amorphous InGaZnO4, Ga atom (bonded to 4 O and 1 H; to 4 O without the defect; 1.88 Å from the defect) at interstitial H (charge -1; as H on metal; nearest metals In at 1.7 Å, Ga at 1.9 Å, Ga at 2.9 Å, In at 3.4 Å and In at 3.5 Å); LAK on r2SCAN geometries (remark: such values missed their lab check; a learned potential made the glass; usually not the lowest form at this charge); ⁷¹Ga quadrupolar coupling constant C_Q 20.5 MHz